DFT results

Crystal; Symmetry; Method; Remark; Result
Co5 Fe1; P-3m1; r²SCAN; -; "largest atomic moment 2.97 μB; magnetisation 2.17 T; size of the spin polarisation at Fermi level 66 %; lead of parallel spins over the best other order 189 meV per magnetic atom"
K2N2Cl; C2/m; vdW-DF3-opt2; the magnetic order is undecided; "largest atomic moment 0.07 μB; magnetisation 0.05 T; size of the spin polarisation at Fermi level 11 %; lead of parallel spins over the best other order 1 meV per magnetic atom"
Ga1 O4 Os1; P21/c; r²SCAN; -; "largest atomic moment 1.20 μB; magnetisation 0.00 T; lead of parallel spins over the best other order -132 meV per magnetic atom"
Cr1 O6 Ta1 Ti1; P42nm; r²SCAN+U; -; "largest atomic moment 2.42 μB; magnetisation 0.00 T; lead of parallel spins over the best other order -3 meV per magnetic atom"